Within r²SCAN+rVV10, (allyl)(cyclopentadienyl)palladium adsorbed on α-cristobalite SiO2(101) with 4.9 single silanols per nm² (coverage 0.61 per nm², intact) is found to have a shortest Pd(adsorbate)-H(surface) bond length of 2.33 Å, a largest change in Pd-C bond length on adsorption of 0.085 Å and a maximum adsorption-induced C–C bond length change of -0.031 Å.